crystal	space group	method	electron DOS mass [m0]	lightest principal electron mass [m0]	heaviest principal electron mass [m0]	CB to CB+1 separation ΔE at the CBM k-point [eV]	DOS effective mass md* for holes [m0]	hole effective mass in the lightest direction [m0]
KSnSb	P6₃mc	r²SCAN+rVV10	0.89	0.22	0.37	0.92	1.31	0.13